Calculated properties

Compound, Symmetry, Case, Functional, Result, experiment
Li7NiMo2O10, P1, -, r2SCAN+U, formation energy per atom -2.10 eV per atom, -
ThNiGeSi, Cmcm, -, PBEsol, mean atomic volume 17.6 A^3/atom, -
ZrCu2Hg, Fm-3m, -, PBEsol, electron-phonon-coupling-weighted log-average phonon energy 10.0 meV; λ × mean-squared phonon energy 58 meV², -
CsAu(IO3)4, #5, -, r2SCAN, D_calc 5.31 g/cm3; decomposition energy (negative if stable) 9 meV atom⁻¹; cohesive energy E_c 2.85 eV per atom, -
In2S3, #160, -, HSE06, calculated direct gap E_g^dir 2.08 eV, "In2S3 (β, I41/amd): smallest direct gap = 2.0 eV (300 K, optical)"
AgSnF3, #161, -, r2SCAN+rVV10, net magnetic moment μ 0.00 μB/atom, -
MgGeP2, I-42d, temperature: 300, Boltzmann equation in PET-OMAD (on a structure that the potential relaxed and DFT didn't), "average lattice thermal conductivity at room temperature from the Boltzmann transport equation with a machine-learned potential 14.10 W/(m K); highest principal lattice thermal conductivity at room temperature from the Peierls–Boltzmann equation with a machine-learned force field 14.70 W/(m K); lowest principal lattice thermal conductivity (LTC) at room temperature from a phonon BTE calculation with a machine learning potential (MLP) 13.8 W/(m K); anisotropy factor κ_lat(max)/κ_lat(min) at room temperature from the BTE with MLIP force constants 1.07; mean phonon thermal conductivity κ_ph at room temperature for isotopically pure material (Boltzmann transport, machine-learned force field) 14.60 W/(m K); mode-averaged relative phonon linewidth ⟨Γ/ω⟩ (MLFF + BTE, 300 K) 1.0 %", -
Zn10As2S13, #8, -, r2SCAN+rVV10, formation energy per atom -0.77 eV per atom, -
LaScS3, #63, start: r²SCAN, GW (G0W0 from r2SCAN), calculated VBM–CBM gap 1.72 eV, -
KCaH3, #62, -, the Bethe-Salpeter equation (on r2SCAN's bands), first bright exciton's total oscillator strength 2.74 per nm³; ΔE_ST 293.1 meV; polarization-maximized oscillator strength of the lowest bright excitonic transition 8.2 per nm³; BSE-calculated electron–hole binding energy of the lowest-lying spin-singlet exciton 1.114 eV; energy offset ΔE of the lowest optically bright exciton from the lowest singlet state 230 meV, -
V2B3, Cmcm, -, r2SCAN, "photon-energy span of the hyperbolic band 0.00 eV; CIE 1976 a,b chroma 1; CIELAB lightness 77; a* 1; b* 1; minimum plasma energy over polarizations 4.10 eV", -
LiSrBiTe, #129, -, "r2SCAN+rVV10, from the optical spectrum", free-carrier plasma energy 4.72 eV, -
Mg2Cu3Zn, R-3m, -, PBE, formation energy per atom -0.18 eV per atom, -
Li2BaTiSe4, #121, -, r2SCAN, D_calc 4.06 g/cm3; decomposition energy (negative if stable) 24 meV atom⁻¹; cohesive energy E_c 4.12 eV per atom, -
HfZrSbI2, #156, -, r2SCAN+rVV10, mean atomic volume 30.4 A^3/atom, -
Al2N3H3, #44, -, HSE06, calculated direct gap E_g^dir 3.01 eV; D_calc 2.27 g/cm3; decomposition energy (negative if stable) 104 meV atom⁻¹, -